First-principles data

Task: estimate the PBEsol ΔSCF on HSE06 geometries result for an O atom (bonded to 2 Si at 1.61 to 1.67 Å with an angle of 134°; 3.0 Å from the defect's centre; 1.4 Å into the amorphous SiO2 from the interface) at a Si dangling bond (backed by two Si and one Ge, a centre of the Pb family) with B in place of the Si (charge -1; spin moment 1 μB; 1.1 Å into the Si0.5Ge0.5 from the interface) in a stack of SiO<sub>2</sub> on (001)-oriented Si<sub>0.5</sub>Ge<sub>0.5</sub> strained to match the silicon lattice (remark: atoms' shifts narrowly missed their lab check; one small model of the interface; the alloy is an ordered stand-in).
Answer: initial-state part of the O 1s shift (relative to the same atom without the defect) -0.45 eV and final-state (screening) part of the O 1s shift (relative to the same atom without the defect) -0.02 eV

Q: What does ωB97X-D3(BJ) give for gaseous SF3⁺ (singlet, cation of: sulfur trifluoride)?
A: The zero-point energy is 0.269 eV.

Q: What does r2SCAN give for a free-standing wire, 0.8 nm across and running along [010], of orthorhombic nickel monosilicide (Pnma) (wire stoichiometry Ni<sub>7</sub>Si<sub>7</sub>, 14 atoms in the 1D unit cell) (remark: not checked against measurements; partly reconstructed from the ideal cut; magnetic here, unlike the bulk, perhaps spuriously)?
A: The excess energy over the bulk crystal (0 K) is 0.772 eV/atom and the excess energy per nominal surface area (0 K) is 2.07 J/m².

Task: estimate the B2GP-PLYP-D3(BJ)//ωB97X-D3(BJ) result for the gas-phase dissociation Pd(allyl)F → Pd(allyl) + F (remark: not checked against measurements).
Answer: bond dissociation energy at 0 K 4.51 eV

Q: What does r²SCAN+rVV10 give for the reaction PhPO3H2 → C6H6O3P* + H* (by C-H scission; PhPO3H2 = phenylphosphonic acid) on pristine Cu(111) (lateral cell area: 0.88 nm²) (remark: this method missed its lab check on barriers)?
A: The activation barrier (from the adsorbed state) is 1.66 eV and the transition-state energy (relative to the separated reactants) is 0.22 eV.

Q: What does r²SCAN with spin–orbit coupling give for trigonal Pt<sub>2</sub>Al<sub>3</sub> (P-3m1) (r2SCAN-optimized geometry)?
A: The ballistic conductance per area (across the (0001) plane) is 0.297 ×10¹⁵ S/m², the ballistic conductance per area (across the (10-10) plane) is 0.471 ×10¹⁵ S/m², the ballistic conductance per area (across the (11-20) plane) is 0.478 ×10¹⁵ S/m² and the ballistic conductance per area (across the (10-11) plane) is 0.422 ×10¹⁵ S/m².

Task: estimate the r²SCAN+rVV10 result for the reaction SiHCl(g) → SiHCl* (addition to dangling bonds; the Si atom bridges the two sites) at the two atoms of one dimer (bare Ge and bare Ge) on otherwise H-covered Si(001) with a (2×1) reconstruction (2.36 nm² slab cell) (remark: one of the step's bonds has already formed).
Answer: zero-point correction to the adsorption energy before reaction 0.07 eV

Task: estimate the r²SCAN+rVV10//rev-vdW-DF2 result for the reaction Ta((CH3)3CN)(N(CH3)2)(NH)* → Ta((CH3)3CN)(NH)* + N(CH3)2* on N-terminated ε-TaN(10-11) (remark: this method puts whole depositions too far uphill).
Answer: reaction energy (each species adsorbed separately) 0.34 eV

Q: What does ωB97M-V//PBE0-D3(BJ) give for the gas-phase reaction HfI3 → HfI2 + I (remark: not checked against measurements; spin-contaminated)?
A: The bond dissociation enthalpy at 298 K is 329.8 kJ/mol, the Gibbs energy of reaction at 298 K and 1 bar is 296 kJ/mol, the Gibbs energy of reaction at 500 K and 1 bar is 272 kJ/mol and the Gibbs energy of reaction at 700 K and 1 bar is 248 kJ/mol.

Q: What does optB88-vdW//rev-vdW-DF2 give for the formation of Al(N(CH<sub>3</sub>)<sub>2</sub>)3Cl* and Rh(CO)<sub>2</sub>* from Al(N(CH<sub>3</sub>)<sub>2</sub>)3* and RhCl(CO)<sub>2</sub>* on the Al/Rh termination of RhAl(110) (remark: the same calculation in rev-vdW-DF2 missed its lab check)?
A: The activation barrier from the separately adsorbed reactants is 1.10 eV.

Q: What does r2SCAN give for a Zn atom (neighbours O at 1.95, 2.00, 2.00 and 2.08 Å; nearest metal In at 2.97 Å; 2.24 Å from the defect) at an O vacancy (charge +1; the missing O was bonded to 2 In, 1 Ga and 1 Zn; nearest metals Zn at 2.2 Å, In at 2.3 Å, In at 2.3 Å, Ga at 2.5 Å and Zn at 3.3 Å) in amorphous InGaZnO<sub>4</sub> (remark: not checked against measurements; a learned potential made the glass; the structure isn't a minimum in HSE06; it may ionize in a larger cell; the isotropic part lacks core polarization; this form is never the stable one in HSE06)?
A: The isotropic ⁶⁷Zn hyperfine coupling is 28.1 MHz, the principal ⁶⁷Zn hyperfine value (smallest in size) is 24.0 MHz, the principal ⁶⁷Zn hyperfine value (middle in size) is 25.6 MHz and the principal ⁶⁷Zn hyperfine value (largest in size) is 34.6 MHz.

Q: What does CCSD(T)//PBE0-D3(BJ) give for the gas-phase reaction SnCl3(OMe) → SnCl3 + OMe (remark: not checked against measurements)?
A: The bond dissociation enthalpy at 298 K is 310.0 kJ/mol.

Task: estimate the HSE06 result for a boron interstitial in cubic boron nitride (F-43m) (most favourable atomic arrangement for each defect charge) (remark: not checked against measurements).
Answer: relaxation volume (charge +3, Fermi level at the valence band top) 7.9 Å³, relaxation volume (charge +3, Fermi level at the conduction band bottom) 9.5 Å³, slope of the formation energy with tensile biaxial strain in the (001) plane (charge +3, Fermi level at the valence band top) -311 meV/% and slope of the formation energy with tensile strain under uniaxial stress along [110] (charge +3, Fermi level at the valence band top) -157 meV/%

Q: What does HSE06 give for fluorine incorporated on the oxygen sublattice complexed with magnesium incorporated on the silicon sublattice in alpha-quartz silica (P3<sub>2</sub>21) (charge 0, spin 1/2, about C1 symmetry, nucleus: O with 1 Si at 1.57 Å and 1 Mg at 1.82 Å, 2.97 Å from the atom with the most spin) (remark: HSE06, which gave the structure, may spread the hole too far)?
A: The principal ¹⁷O hyperfine value (smallest in size) is 0.38 MHz, the principal ¹⁷O hyperfine value (middle in size) is 0.67 MHz, the principal ¹⁷O hyperfine value (largest in size) is -16.4 MHz and the core-polarization part of the isotropic ¹⁷O hyperfine coupling is 4.65 MHz.

Q: What does HSE06 give for a vacancy of Pd in free-standing monolayer PdS2 (pentagonal) (remark: such sites, shapes and spins missed their lab check)?
A: The net spin moment (charge -1) is 1 μB and the net spin moment (charge -2) is 0.0 μB.

Q: What does r2SCAN give for Cl substituting for Mo at the coincidence interface of tetragonal MoSi2(110) with bcc Ta(110) (one impurity atom per 1.06 nm², near-coincidence match of 3:7 surface cells, in-plane rotation 24.7°, misfit accommodated by straining the tantalum 1.4% and -3.1%) (remark: this method missed its lab check; an idealized interface, with no sites tried inside the Ta; a lower, rearranged form isn't counted; the conductor would break within itself first)?
A: The Rice-Wang change in the work of separation per solute atom (negative if embrittling) (solute on the MoSi2 fracture surface) is -3.98 eV and the change in the work of separation per area (solute on the MoSi2 fracture surface) is -0.60 J/m².